DFT results

Y substituting for Th (8-fold site) in Th5Pb3 (P63/mcm) (1 in 20) was studied in r²SCAN, where its unit-cell edge length a equals 9.521 angstrom, its lattice parameter c equals 6.527 angstrom, its average bond length at the dopant site (8 nearest neighbors) equals 3.307 angstrom and its lattice volume change on a per-atom basis equals -0.518 %.
Within r²SCAN, CaPt3B (P-6m2) is found to have a unit-cell edge length a of 5.455 angstrom and a lattice parameter c of 3.004 angstrom.
Within HSE, a Cr substitutional on Cd in wurtz-stannite Ag2CdSiS4 (1 out of 4) is found to have a unit-cell edge length a of 7.740 angstrom, a b lattice parameter of 6.971 angstrom, a lattice parameter c of 6.614 angstrom, an average bond length at the dopant site (4 nearest neighbors) of 2.449 angstrom and a lattice volume change on a per-atom basis of -0.940 %.
S substituting for O (site 3 of 4) in Ge3PO4F3 (P1) (12.5% S) was studied in GGA-PBEsol, where its unit-cell edge length a equals 4.709 angstrom, its b lattice parameter equals 7.041 angstrom, its lattice parameter c equals 7.023 angstrom, its avg. dopant–NN distance equals 2.042 angstrom and its lattice volume change on a per-atom basis equals 4.375 %.